Calculated properties

Q: What does r2SCAN+rVV10 give for an Pd(100) substrate with a pseudomorphic Ir coating (3 monolayers) (remark: the slab's magnetism may be an artefact)?
A: The work function is 5.56 eV, the shortest distance from the first layer to substrate Pd is 2.74 Å, the Bader charge per atom of the first layer is -0.02 e, the magnitude of the top layer's Hirshfeld spin moment per atom is 0.03 μB and the top layer's d-band centre relative to the Fermi level is -2.03 eV.

Task: estimate the optB88-vdW//rev-vdW-DF2 result for the surface reaction Ta(CH3)3Cl2(a) → Ta(CH2)(CH3)2Cl2(a) + H(a) on the N termination of ε-TaN(10-11) (remark: the same calculation in rev-vdW-DF2 missed its lab check; it probably has a faster way to split).
Answer: activation barrier from the adsorbed reactant 0.42 eV and energy of the transition state relative to the gas-phase reactant -3.09 eV

Task: estimate the B2GP-PLYP-D3(BJ)//ωB97X-D3(BJ) result for the gas-phase ion-pair formation e⁻ + Zr(MeCp)(OMe) → Zr(OMe)⁺ + MeCp⁻ + e⁻ (remark: not checked against measurements).
Answer: thermochemical threshold energy at 0 K 8.84 eV

Q: What does r²SCAN give for the hcp Ru(0001) / D022 Al3Nb(112) junction (listed from the bottom up, matched at 13:3 surface cells, strained by up to 2%, each crystal's close-packed rows turned from the last one's by 21°) (remark: an idealized interface)?
A: The interlayer spacing (between the lower Ru and the upper Al3Nb) is 2.25 Å, the shortest Ru-Al distance (between the lower Ru and the upper Al3Nb) is 2.46 Å and the shortest Ru-Nb distance (between the lower Ru and the upper Al3Nb) is 2.46 Å.

Q: What does r²SCAN give for an O atom (bonded to 1 In and 3 Zn; 2.45 Å from the defect) at an O vacancy (charge +2; the missing O was bonded to 1 Ga and 3 Zn; nearest metals Ga at 2.1 Å, Zn at 2.2 Å, Zn at 2.3 Å, Zn at 2.7 Å and Zn at 3.2 Å) in amorphous oxide with a metal composition of In:Ga:Zn = 2:1:2 (remark: such values missed their lab check; a learned potential made the glass; includes a lasting rearrangement of the glass)?
A: The quadrupole coupling C_Q of ¹⁷O is -1.75 MHz and the field-gradient asymmetry η is 0.68.

Task: estimate the r²SCAN result for tetragonal (P42/nmc) HfO2 with Mg on 3.12% of the cation sites and compensating vacancies on 1.56% of the O sites (clamped to the polar phase's (001) plane at -2% biaxial strain, in its own lowest orientation, one quasi-random Hf31MgO63 cell) (remark: the same calculation in r2SCAN+rVV10 missed its lab check; the tetragonal cell is distorted, and is tetragonal only on average; the cell is held, and may deform if free; functionals disagree widely).
Answer: mean static permittivity (at fixed strain) 28.6, static permittivity normal to the film (at fixed strain, with its fourfold axis along the film's normal) 17.8, lowest principal static permittivity (at fixed strain) 17.8, middle principal static permittivity (at fixed strain) 28.1 and highest principal static permittivity (at fixed strain) 39.8

Task: estimate the harmonic transition-state theory on optB88-vdW//rev-vdW-DF2 result for the reaction TaCl5* + AlI3* → AlClI3* + TaCl4* on Al-terminated Al3Ta(110) (remark: the same calculation in rev-vdW-DF2 missed its lab check on barriers; a bond is so stretched that an adsorbate may be little more than its pieces; the program warned about an electronic state; the path may rise further; a much lower path may exist; only an estimate, as no saddle converged; further bonds break past the saddle).
Answer: log10 of the backward rate constant in s⁻¹ (300 °C, per site at unit coverages) -1.9

Q: What does scalar-relativistic r2SCAN give for a single gas-phase pair of neutral Be and Ne atoms (lowest electronic state found, spin-unrestricted)?
A: The expectation value of S² (1.2 Å apart) is 0.00, the expectation value of S² (1.3 Å apart) is 0.00, the expectation value of S² (1.4 Å apart) is 0.00, the expectation value of S² (1.5 Å apart) is 0.00, the expectation value of S² (1.6 Å apart) is 0.00 and the expectation value of S² (1.8 Å apart) is 0.00.

Q: What does ωB97M-V/SMD//B3LYP-D4 give for the aqueous oxidation of the Si-Si bond of Si(SiH3)(CH3)(OH)-SiH3 (a cluster model of silicon with carbon) by peracetic acid (3 further explicit waters, etchant at 1 mol/L, multistep oxidation) (remark: this method missed its lab check)?
A: The Gibbs energy of the reactant complex relative to the separated reactants (25 °C) is 22.8 kJ/mol, the Gibbs energy of the first transition state relative to the separated reactants (Si-O forms, 25 °C) is 101.0 kJ/mol, the Gibbs energy of the intermediate relative to the separated reactants (adduct, 25 °C) is 46.6 kJ/mol, the Gibbs energy of the second transition state relative to the separated reactants (Si-O forms, Si-Si breaks, O-O breaks and H transfer, 25 °C) is 83.6 kJ/mol and the Gibbs energy of the product complex relative to the separated reactants (25 °C) is -523.5 kJ/mol.

Q: What does r²SCAN give for an O atom (bonded to 2 In and 1 Zn; 2.79 Å from the defect) at interstitial H (charge -1; as a hydroxyl; nearest metals Zn at 2.5 Å, Zn at 2.6 Å, In at 2.7 Å, In at 2.8 Å and Zn at 2.9 Å) in amorphous oxide with a metal composition of In:Ga:Zn = 1:1:4 (remark: not checked against measurements; a learned potential made the glass; it may ionize in a larger cell; metals trap two of the electrons, and in HSE06 such forms are almost never as stable as charge +1; without the cell's charged background, about 0.2 eV higher per unit of positive charge; with the core hole its sign may differ)?
A: The initial-state O 1s binding-energy shift (relative to its element's mean in the defect-free film) is -0.50 eV and the initial-state O 1s binding-energy shift (relative to the same atom without the defect) is -0.08 eV.

Q: What does HSE06 on r2SCAN+rVV10 geometries give for wz-AlN with a cation-site Sc concentration of 27.1% ((0001) film at -1% biaxial strain, one quasi-random Al35Sc13N48 cell, uniform polarization reversal through the layered hexagonal structure)?
A: The calculated band gap (at the transition state) is 2.8 eV.

Task: estimate the CCSD(T)//ωB97X-D3(BJ) result for gaseous c-C4H6F2 (name: 1,1-difluorocyclobutane).
Answer: vertical ionization energy 11.56 eV and adiabatic ionization energy 10.28 eV

Q: What does binary-encounter-Bethe (BEB) theory on Hartree-Fock orbitals with an ωB97M-V threshold give for gaseous AlMe2(SMe) (name: (methanethiolato)dimethylaluminium) (remark: not checked against measurements)?
A: The total electron-impact ionization cross section at 70 eV is 15.7 Å², the total electron-impact ionization cross section at 100 eV is 14.9 Å², the total electron-impact ionization cross section at 200 eV is 11.3 Å², the total electron-impact ionization cross section at 500 eV is 6.45 Å² and the total electron-impact ionization cross section at 1000 eV is 3.85 Å².

Task: estimate the r²SCAN result for a Si_3≡Si• defect near the interface of the HfO2/SiO2/Si(001) stack (0.6 Å into the Si from interface 4, the lower (001) face of Si against SiO2, total charge 0, reaction: Si• + HF → Si-F + H) (remark: one path at one site in one model; the released atom ends up bonded, not free; the reactants have a lower arrangement; only H's modes are counted; not checked against measurements).
Answer: zero-point correction to the forward barrier (with hydrogen) -0.178 eV, zero-point correction to the forward barrier (with deuterium) -0.126 eV, zero-point correction to the reverse barrier (with hydrogen) -0.049 eV, zero-point correction to the reverse barrier (with deuterium) -0.035 eV, zero-point correction to the reaction energy (with hydrogen) -0.129 eV and zero-point correction to the reaction energy (with deuterium) -0.091 eV

Q: What does DFT-LDA give for a bilayer of α-In2Se3-type Ga2S3 (fourfold side up) on α-In2Se3-type Ga2S3 (fourfold side down) in AbBcA AbCcA stacking (sites lettered from the bottom, anions in capitals) (remark: not checked against measurements)?
A: The energy relative to AbBcA BcAaB stacking is 64.41 meV per unit cell and the interlayer spacing between the facing atomic planes is 3.693 Å.

Task: estimate the DD-PBE0 on HSE06 geometries result for the O–As complex (O_i–As_Si) in low quartz (silicon dioxide) (charge 0, spin 1/2, about C1 symmetry, nucleus: Si with 4 O at 1.61 to 1.62 Å, 2.98 Å from the atom with the most spin).
Answer: net spin on the atom (in its Voronoi cell) -0.003 electrons

Q: What does r2SCAN+rVV10 give for a Cl atom (in Cl2Hf; bonded to Hf; accepting an H bond from O) of the adsorbed product of the step O-H* + O-HfCl3* → (O)2HfCl2* + HCl (earlier: HfCl4 binds at O-H and loses Cl as HCl) on hydroxylated α-Al2O3(0001) slab carrying 15.3 bridging OH groups per square nanometer of surface (coverage 0.73 per nm²) (remark: the product may have lower forms)?
A: The bond length Cl-Hf is 2.52 Å, the hydrogen-bond length from H to its acceptor (accepted from O) is 2.28 Å and the height above the adsorbate-free surface's top heavy atom is 2.7 Å.

Q: What does ωB97M-V/SMD//B3LYP-D4 give for the first transition state of Ge-O bond breaking in the wet etching of GeO2 by aqueous OH⁻ (cluster model Ge(OH)3-OGeH3) (3 further explicit waters, etchant at 1 mol/L, associative path; at this point: Ge-O forms and H transfer)?
A: The Ge-O Wiberg bond order (bond to the leaving group) is 0.66, the intrinsic atomic orbital charge on the central Ge is 1.70 e, the intrinsic atomic orbital charge on the leaving O is -0.98 e and the Ge-O Wiberg bond order (forming bond) is 0.32.

Task: estimate the r2SCAN ΔSCF on r2SCAN+rVV10 geometries result for a surface W atom (bonded to 10 W, and to O of the adsorbate; 0.1 Å above the adsorbate-free surface's top heavy atom) beside intact adsorbed BuOH on bare W(110) (coverage 0.88 per nm²) (remark: its lab check passed, but had no case like this).
Answer: core-level W 4f7/2 binding energy (from the Fermi level, calibrated to one measured line) 31.43 eV, core-level W 4f7/2 binding-energy shift (relative to the substrate's own line) 0.04 eV, initial-state part of the W 4f7/2 shift (relative to the substrate's own line) 0.20 eV and final-state (screening) part of the W 4f7/2 shift (relative to the substrate's own line) -0.16 eV

Task: estimate the transition-state theory on HSE06-D3(BJ)//r2SCAN+rVV10 result for tricarbonyl(trimethylenemethane)ruthenium adsorbed on a full inhibitor layer of ethanol (bound by EtOH + OH* → C2H5O* + H2O; 5.9 per nm²), less one molecule per cell, on amorphous HfO2 surface with an OH density of 6.7 nm⁻² (1.19 nm² cell, gas at 10 Pa) (remark: not checked against measurements; one patch of a glass that a learned potential made; with estimated vibrations).
Answer: log10 of the equilibrium fractional coverage by the intact molecule, ignoring reactions (250 °C) -7.9

Q: What does r2SCAN+rVV10 give for Zr(NEtMe)4 adsorbed on fluorinated β-Ga2O3(010), with 2.9 terminal F and 8.7 bridging F per nm² (coverage 0.49 per nm², intact) (remark: the surface is metastable, as it has a lower form; a bond of the surface opens)?
A: The deformation energy of the surface is 2.44 eV, the deformation energy of the adsorbate is 2.28 eV, the interaction energy of the deformed adsorbate and surface is -8.39 eV and the nonlocal dispersion term of the adsorption energy is -1.11 eV.

Q: What does RPBE//r2SCAN+rVV10 give for the reaction 2 As (top layer) → As2(g) + a dimer vacancy (desorption of a group V dimer) at the two atoms of one dimer (bare As and bare As) on clean In0.5Ga0.5As(001) with the β2(2×4) reconstruction (the dimer is a top one, 2.75 nm² cell) (remark: not checked against measurements; for the first to leave a perfect terrace; one random arrangement of the alloy)?
A: The reaction energy (to the separated products) is 2.25 eV.

Task: estimate the r2SCAN+rVV10 result for one Kr atom in amorphous SiBCN with 8% H (modelled as Si28B24N54C8H10) (at one cell's lowest site, centred 3.1 Å from the nearest atom of the undisturbed glass, closest contact Kr to H 3.17 Å, at rest) (remark: the glass is a bond-switching model; bonds of the glass change; counted from a lower form of the glass).
Answer: harmonic wavenumber of the guest with the glass held still (highest mode) 90 cm-1, harmonic wavenumber of the guest with the glass held still (2nd highest mode) 70 cm-1 and harmonic wavenumber of the guest with the glass held still (3rd highest mode) 40 cm-1

Q: What does r²SCAN give for dissolved Mg in NiSi (Pnma) (rich limits set by the pure elements or spontaneous vacancies, ignoring other compounds) (remark: this method missed its lab check; this route is in doubt)?
A: The equilibrium activation energy of diffusion by Si vacancies, from its most stable site (Ni-rich) is 2.16 eV and the equilibrium activation energy of diffusion by Si vacancies, from its most stable site (Si-rich) is 3.11 eV.